{"compound": "clean Rh(111) surface", "system": "surface Rh atom (bonded to 9 Rh, and to C and W of the adsorbate; 0.2 Å above the adsorbate-free surface's top heavy atom; one of 2 alike) beside reacted W(CO)6 (split into C4O4W (on Rh) and 2 × CO (on Rh)), adsorption density 1.01 nm⁻²", "method": "RPBE ΔSCF on r²SCAN+rVV10 geometries", "remark": "its lab check passed, but had no case like this; other products may be lower", "binding energy Eb of the rhodium 3d5/2 level with respect to the Fermi energy after calibration to one experimental line [eV]": 306.97, "Rh 3d5/2 binding energy shift relative to the substrate peak [eV]": -0.25}